Calculated properties

Formula	Method	Result
adsorbed CH3C(CH)OH on Ir(211)	rev-vdW-DF2	shortest C–Ir bond length between adsorbate and surface 2.04 Å; longest C-H bond length in the adsorbate 1.10 Å; longest C-C bond length in the adsorbate 1.50 Å; C–O bond length in the adsorbate 1.34 Å; O–H bond length in the adsorbate 0.99 Å
CH3CCHC adsorbed on Al/Ir-terminated IrAl(110)	rev-vdW-DF2	shortest C–Ir bond length between adsorbate and surface 1.80 Å; longest C-C bond length in the adsorbate 1.50 Å; longest C-H bond length in the adsorbate 1.11 Å